Computed values

monoclinic HfO2(001) hydroxylated to 7.6 bridged OH groups/nm², surface Hf atom (bonded to 6 O, and to O of the adsorbate; 1.1 Å below the adsorbate-free surface's top heavy atom) beside reacted HCOOH (split into CHO2 (on Hf) and H (on O)), coverage 0.95 per nm² | HSE06 ΔSCF on r2SCAN+rVV10 geometries (remark: its lab check passed, but had no case like this; its calibration, in a metal, may not carry over; other products may be lower; less sure for a transition metal in a compound) | Hf 4f7/2 binding energy (referenced to the vacuum level of the adsorbate-free surface, calibrated to one measured line) 21.83 eV